compound & space group & case & theory & remark & electron affinity [eV] & expt. \\
\hline
Bi$_{4}$Sb$_{2}$Te$_{4}$S$_{5}$ & - & 2D slab & LAK & - & 4.48 & - \\
Sb2Te3 & Pnma & sheet, 2 layers & r2SCAN+D3(BJ) & - & 4.04 & - \\
Sb$_{4}$Te$_{5}$S & - & 2D slab & DFT (PBE) & - & 4.22 & - \\
magnesium sulfide & - & film with its surfaces parallel to the (001) planes, thickness t ≈ 10 Å & DFT (PBE) & - & 2.61 & - \\
Li$_{4}$SSe(11$\bar{2}$0) surface & R$\bar{3}$m & t$_{film}$ = 8.3 Å & DFT (PBE) & - & 1.97 & - \\
SnSSe & P21/m & sheet, 2 layers & HSE03 & - & 5.17 & - \\
Bi$_{2}$Sb$_{2}$SeTe$_{2}$S$_{3}$ & - & Si$_\text{Sb}$ (3-fold site) in a sheet, dopant: Si, 25% & HSE06@PBE & - & 4.74 & - \\
alpha-quartz silica(0001) surface & P3$_{1}$21 & t$_{film}$ = 10.9 Å & DFT (PBE) & - & 4.68 & SiO2 (amorphous): electron affinity = 0.9 eV (298 K) \\
BiNa$_{2}$SbO$_{4}$(100) surface & C2 & t$_{film}$ = 14.7 Å & hybrid DFT (HSE06) & - & 3.87 & - \\
Cd3Hg2SeTe4 & I-4m2 & (100) surface, 9.3 Å film & WC & - & 4.11 & - \\
Ge₃SSeTe & Cm & (010) surface, 4.0 Å thick film & DFT (PBEsol) & - & 4.01 & - \\
A-type yttrium oxide(11$\bar{2}$0) surface & P$\bar{3}$m1 & t$_{film}$ = 7.3 Å & revTPSS & - & 1.34 & Y2O3 (Ia-3): electron affinity = 1.84 eV \\
Ga$_{2}$SeS & P3m1 & 2D slab, 2L & PBE+D3 & doubtful & 3.85 & - \\
B$_{2}$NP(11$\bar{2}$0) surface & P3m1 & t$_{film}$ = 5.8 Å & HSE06@PBE & - & 4.11 & - \\
zinc blende SiGe(110) surface & F$\bar{4}$3m & 13.8 Å layer with hydrogen surface passivation & DFT (PBE) & - & 3.54 & - \\
BiNbLi$_{2}$O$_{6}$(11$\bar{2}$0) surface & R$\bar{3}$ & t$_{film}$ = 5.2 Å & BLYP & - & 5.32 & - \\
HfTiO4 & P-421m & (001) surface, 6.2 Å film & DFT (PBE) & - & 3.94 & - \\
Al$_{2}$GeSiO$_{7}$(010) surface & Cm & t$_{film}$ = 11.8 Å & r2SCAN+D3(BJ)-ATM & - & 3.69 & - \\
KCaCO3F & - & (11-20) film, about 8 Å thick, with S for the outermost O & DFT (PBEsol) & - & 2.11 & - \\
TiHfS$_{4}$ & P2/m & 2D slab, 2L & DFT (PBEsol) & - & 5.78 & - \\
orthorhombic molybdenum trioxide & - & 2D slab, 2L & DFT (PBE) & - & 6.79 & MoO3 (Pnma): electron affinity = 6.4 eV \\
alpha-lithium oxide(111) surface & - & t$_{film}$ = 13.4 Å & vdW-DF-cx & - & 0.43 & - \\
AlVLi$_{2}$O$_{4}$ & - & film with its surfaces parallel to the (100) planes, ~10 Å thick, indexed on the ordered crystal's axes & DFT (r2SCAN) & - & 2.17 & - \\
K2NiF4-type barium orthostannate(001) surface & - & t$_{film}$ = 6.6 Å & HSE06@PBE & - & 1.14 & - \\
AlN & F-43m & (110) surface, 9.3 Å film & DFT (LDA) & - & 3.13 & AlN (phase not stated): electron affinity = 1.9 eV (clean surface, approximate) \\
GaInS$_{3}$(11$\bar{2}$0) surface & R3c & t$_{film}$ = 6.4 Å & DFT (PBE) & - & 4.90 & - \\
aluminum phosphide & - & film with its surfaces parallel to the (110) planes, thickness ~10 Å, N replacing the outermost P atoms & DFT (PBE) & - & 4.45 & - \\
tetragonal scheelite BiVO4 & I41/a & (001) surface, 11.6 Å film & DFT (PBEsol) & - & 5.09 & - \\
vacancy-ordered double perovskite rubidium hexachlorotellurate(111) surface & - & t$_{film}$ = 12.2 Å & DFT (r2SCAN) & - & 3.46 & - \\
HgMnSeTe(11$\bar{2}$0) surface & P3m1 & t$_{film}$ = 6.6 Å & DFT (LDA) & not the ground state & 4.70 & - \\
Ga3Al2As5 & R3m & (11-20) surface, 8.1 Å film & vdW-DF-C09 & - & 3.97 & - \\
zinc germanium nitride(11$\bar{2}$0) surface & R3m & t$_{film}$ = 8.1 Å & DFT (PBE) & - & 5.07 & - \\